First-principles data

| Crystal | Case | Method | Remark | Result |
|---|---|---|---|---|
| the reaction Mo((CH3)3CN)2* + O* → Mo(CH3C(CH2)(CH3)N)((CH3)3CN)* + OH* on Mo(110) | - | harmonic transition-state theory on optB88-vdW//rev-vdW-DF2 | the same calculation in rev-vdW-DF2 missed its lab check on barriers; a ligand is bound by another atom than usual | 200 °C forward rate constant per site at unit coverages, log10(k/s⁻¹) -1.1; 300 °C forward rate constant per site at unit coverages, log10(k/s⁻¹) 1.3; 400 °C forward rate constant per site at unit coverages, log10(k/s⁻¹) 3.0; lg(k_rev/s⁻¹) at 300 °C, site-normalised, unit coverages 5.8 |
| the reaction NH* → H* + N* on Ru(10-15) | - | harmonic transition-state theory on RPBE//rev-vdW-DF2 | - | log10 of the rate constant of the forward reaction in s⁻¹ at 200 °C 2.9; log10 of the rate constant of the forward reaction in s⁻¹ at 300 °C 4.7; log10 of the rate constant of the forward reaction in s⁻¹ at 400 °C 5.9; lg(k_rev/s⁻¹) at 300 °C, site-normalised, unit coverages 1.5 |
| scission of surface-bound CNH into surface-bound NH and a carbon adatom on Rh(111) | - | harmonic transition-state theory on rev-vdW-DF2 | this method missed its lab check on barriers | log10 of the rate constant of the forward reaction in s⁻¹ at 200 °C -3.4; log10 of the rate constant of the forward reaction in s⁻¹ at 300 °C -0.8; log10 of the rate constant of the forward reaction in s⁻¹ at 400 °C 1.1; lg(k_rev/s⁻¹) at 300 °C, site-normalised, unit coverages -2.1 |
| MoOBr3* dissociation to MoBr3* and O* on Mo/Si-terminated t-MoSi2(110) | - | harmonic transition-state theory on r2SCAN+rVV10//rev-vdW-DF2 | the same calculation in rev-vdW-DF2 missed its lab check on barriers; no saddle, as the path falls straight to the products | log10 of the rate constant of the forward reaction in s⁻¹ at 200 °C 7.8; log10 of the rate constant of the forward reaction in s⁻¹ at 300 °C 8.6; log10 of the rate constant of the forward reaction in s⁻¹ at 400 °C 9.2; lg(k_rev/s⁻¹) at 300 °C, site-normalised, unit coverages 10.7 |
| the reaction AlF3* → AlF2* + F* on W(110) | - | harmonic transition-state theory on RPBE//rev-vdW-DF2 | - | log10 of the rate constant of the forward reaction in s⁻¹ at 200 °C 6.1; log10 of the rate constant of the forward reaction in s⁻¹ at 300 °C 7.2; log10 of the rate constant of the forward reaction in s⁻¹ at 400 °C 8.0; lg(k_rev/s⁻¹) at 300 °C, site-normalised, unit coverages 10.7; base-10 logarithm of the reactive sticking coefficient at 300 °C 0.0 |
| CHNH* → CNH* + H* on Al/Ni-terminated NiAl(110) | - | harmonic transition-state theory on optB88-vdW//rev-vdW-DF2 | the same calculation in rev-vdW-DF2 missed its lab check on barriers | log10 of the rate constant of the forward reaction in s⁻¹ at 200 °C 3.5; log10 of the rate constant of the forward reaction in s⁻¹ at 300 °C 5.2; log10 of the rate constant of the forward reaction in s⁻¹ at 400 °C 6.4; lg(k_rev/s⁻¹) at 300 °C, site-normalised, unit coverages 6.4 |
| I atom transfer from adsorbed AlI3 to the Al-terminated θ-CuAl2(001) surface, leaving AlI2* | - | harmonic transition-state theory on rev-vdW-DF2 | this method missed its lab check on barriers; an earlier saddle may be higher; no saddle was found on the path | log10 of the rate constant of the forward reaction in s⁻¹ at 200 °C 12.6; log10 of the rate constant of the forward reaction in s⁻¹ at 300 °C 12.8; log10 of the rate constant of the forward reaction in s⁻¹ at 400 °C 13.0; lg(k_rev/s⁻¹) at 300 °C, site-normalised, unit coverages 11.6; base-10 logarithm of the reactive sticking coefficient at 300 °C 0.0 |
| reaction NbCp(CO)2* → NbCp(CO)* + CO* on Si-terminated NbSi2(10-12) | - | harmonic transition-state theory on rev-vdW-DF2 | this method missed its lab check on barriers; the surface itself rearranges | log10 of the rate constant of the forward reaction in s⁻¹ at 200 °C 9.1; log10 of the rate constant of the forward reaction in s⁻¹ at 300 °C 9.8; log10 of the rate constant of the forward reaction in s⁻¹ at 400 °C 10.2; lg(k_rev/s⁻¹) at 300 °C, site-normalised, unit coverages 4.4 |
| reaction Ir(cod)* + O* → Ir* + cyclo[CH(O)CH2CH2CHCHCH2CH2CH]* on Ir(211) | cod: 1,5-cyclooctadiene | harmonic transition-state theory on RPBE//rev-vdW-DF2 | a much lower path may exist; only an estimate, as no saddle converged; further bonds break past the saddle | 200 °C forward rate constant per site at unit coverages, log10(k/s⁻¹) -22.6; 300 °C forward rate constant per site at unit coverages, log10(k/s⁻¹) -16.4; 400 °C forward rate constant per site at unit coverages, log10(k/s⁻¹) -12.0; lg(k_rev/s⁻¹) at 300 °C, site-normalised, unit coverages -3.6 |
| reaction cyclo[CH(SiCl)CHCHCHCH]* → cyclo[CH(Si)CHCHCHCH]* + Cl* on Si-terminated ZrSi2(021) (axes c < a < b) | - | harmonic transition-state theory on optB88-vdW//rev-vdW-DF2 | the same calculation in rev-vdW-DF2 missed its lab check on barriers | log10 of the rate constant of the forward reaction in s⁻¹ at 200 °C 10.5; log10 of the rate constant of the forward reaction in s⁻¹ at 300 °C 11.2; log10 of the rate constant of the forward reaction in s⁻¹ at 400 °C 11.7; lg(k_rev/s⁻¹) at 300 °C, site-normalised, unit coverages 3.1 |
| reaction HCl* → Cl* + H* on Al/Sc-terminated Al3Sc(111) precovered with 8.6 Cl per nm² | surface cell area 1.16 nm² | harmonic transition-state theory on RPBE//rev-vdW-DF2 | the reactant is unbound in this method, so this means little | log10 of the rate constant of the forward reaction in s⁻¹ at 200 °C 5.1; log10 of the rate constant of the forward reaction in s⁻¹ at 300 °C 6.2; log10 of the rate constant of the forward reaction in s⁻¹ at 400 °C 6.9 |
| cyclo[CH(SiH3)CHCHCHCH]* → cyclo[CH(SiH2)CHCHCHCH]* + H* on Co/Si-terminated CoSi2(110) | - | harmonic transition-state theory on rev-vdW-DF2 | this method missed its lab check on barriers; it probably has a faster way to split; DFT didn't follow the whole path | log10 of the rate constant of the forward reaction in s⁻¹ at 200 °C 10.3; log10 of the rate constant of the forward reaction in s⁻¹ at 300 °C 10.7; log10 of the rate constant of the forward reaction in s⁻¹ at 400 °C 10.9; lg(k_rev/s⁻¹) at 300 °C, site-normalised, unit coverages 5.4; base-10 logarithm of the reactive sticking coefficient at 300 °C 0.0 |
| the reaction Al(Me-amd)* → Al* + Me-amd* on Al/Ir-terminated IrAl(110) | Me-amd: N,N'-dimethylacetamidinate | harmonic transition-state theory on rev-vdW-DF2 | this method missed its lab check on barriers; the saddle has no imaginary mode on a rigid slab; DFT didn't follow the whole path | log10 of the rate constant of the forward reaction in s⁻¹ at 200 °C -2.8; log10 of the rate constant of the forward reaction in s⁻¹ at 300 °C -0.5; log10 of the rate constant of the forward reaction in s⁻¹ at 400 °C 1.1; lg(k_rev/s⁻¹) at 300 °C, site-normalised, unit coverages 10.0 |
| fragmentation of surface-bound MoO(H2O)(NH) into surface-bound MoO(NH) and H2O on the (001) face of beta-Mo2N terminated by molybdenum and nitrogen | - | harmonic transition-state theory on rev-vdW-DF2 | this method missed its lab check on barriers | log10 of the rate constant of the forward reaction in s⁻¹ at 200 °C 7.1; log10 of the rate constant of the forward reaction in s⁻¹ at 300 °C 8.2; log10 of the rate constant of the forward reaction in s⁻¹ at 400 °C 9.0; lg(k_rev/s⁻¹) at 300 °C, site-normalised, unit coverages 7.4 |
| surface reaction CHCHCHO(ads) + O(ads) → CHCHCO(ads) + OH(ads) on Cu(111) | - | harmonic transition-state theory on RPBE//rev-vdW-DF2 | - | 200 °C forward rate constant per site at unit coverages, log10(k/s⁻¹) -0.1; 300 °C forward rate constant per site at unit coverages, log10(k/s⁻¹) 2.2; 400 °C forward rate constant per site at unit coverages, log10(k/s⁻¹) 3.8; lg(k_rev/s⁻¹) at 300 °C, site-normalised, unit coverages 0.7 |
| I atom transfer from adsorbed TaI5 to the Al-terminated Al3Ta(110) surface, leaving TaI4* | - | harmonic transition-state theory on RPBE//rev-vdW-DF2 | - | log10 of the rate constant of the forward reaction in s⁻¹ at 200 °C 9.7; log10 of the rate constant of the forward reaction in s⁻¹ at 300 °C 10.2; log10 of the rate constant of the forward reaction in s⁻¹ at 400 °C 10.6; lg(k_rev/s⁻¹) at 300 °C, site-normalised, unit coverages -1.9; base-10 logarithm of the reactive sticking coefficient at 300 °C 0.0 |
| decomposition of surface-bound C2H5 to CH3* and CH2* on Ru/Si-terminated CsCl-type RuSi (110) | - | harmonic transition-state theory on rev-vdW-DF2 | this method missed its lab check on barriers | log10 of the rate constant of the forward reaction in s⁻¹ at 200 °C -4.7; log10 of the rate constant of the forward reaction in s⁻¹ at 300 °C -1.7; log10 of the rate constant of the forward reaction in s⁻¹ at 400 °C 0.4; lg(k_rev/s⁻¹) at 300 °C, site-normalised, unit coverages 2.8 |
| reaction Ni(dmap)* + H* → Ni* + Hdmap* on Ni/Si-terminated NiSi(111) | Hdmap: 1-dimethylamino-2-propanol, dmap: 1-dimethylamino-2-propoxide | harmonic transition-state theory on RPBE//rev-vdW-DF2 | the saddle is only one stage's, and another may be higher; a much lower path may exist; DFT didn't follow the whole path | 200 °C forward rate constant per site at unit coverages, log10(k/s⁻¹) -12.2; 300 °C forward rate constant per site at unit coverages, log10(k/s⁻¹) -7.7; 400 °C forward rate constant per site at unit coverages, log10(k/s⁻¹) -4.5; lg(k_rev/s⁻¹) at 300 °C, site-normalised, unit coverages 6.7 |
| reaction AlH2(Me-amd)* → AlH(Me-amd)* + H* on Al-terminated RuAl(100) | Me-amd: N,N'-dimethylacetamidinate | harmonic transition-state theory on RPBE//rev-vdW-DF2 | - | log10 of the rate constant of the forward reaction in s⁻¹ at 200 °C 2.3; log10 of the rate constant of the forward reaction in s⁻¹ at 300 °C 4.2; log10 of the rate constant of the forward reaction in s⁻¹ at 400 °C 5.6; lg(k_rev/s⁻¹) at 300 °C, site-normalised, unit coverages 9.8; base-10 logarithm of the reactive sticking coefficient at 300 °C -4.9 |
| reaction Ti(C6H6)2* → Ti(cyclo[CCHCHCHCHCH])(C6H6)* + H* on Si-terminated C54-TiSi2(111) precovered with 15.4 Si per nm² | surface cell area 1.82 nm² | harmonic transition-state theory on rev-vdW-DF2 | this method missed its lab check on clean surfaces' barriers; the surface itself rearranges; the barrier may be too high, as the path starts above the reactants' lowest state; the layer is metastable; the barrier may be too low, as DFT didn't follow the whole path | log10 of the rate constant of the forward reaction in s⁻¹ at 200 °C 4.9; log10 of the rate constant of the forward reaction in s⁻¹ at 300 °C 6.2; log10 of the rate constant of the forward reaction in s⁻¹ at 400 °C 7.2 |
| surface step TiCl4* + AlH2* → AlH2Cl* + TiCl3* on the aluminum-terminated (110) face of Al3Ti | - | harmonic transition-state theory on rev-vdW-DF2 | this method missed its lab check on barriers | 200 °C forward rate constant per site at unit coverages, log10(k/s⁻¹) 9.0; 300 °C forward rate constant per site at unit coverages, log10(k/s⁻¹) 9.7; 400 °C forward rate constant per site at unit coverages, log10(k/s⁻¹) 10.2; lg(k_rev/s⁻¹) at 300 °C, site-normalised, unit coverages 10.2 |
| C2H5(a) → CH3(a) + CH2(a), CoSi(100), Co/Si termination | - | harmonic transition-state theory on RPBE//rev-vdW-DF2 | - | log10 of the rate constant of the forward reaction in s⁻¹ at 200 °C -1.6; log10 of the rate constant of the forward reaction in s⁻¹ at 300 °C 0.9; log10 of the rate constant of the forward reaction in s⁻¹ at 400 °C 2.7; lg(k_rev/s⁻¹) at 300 °C, site-normalised, unit coverages 3.3 |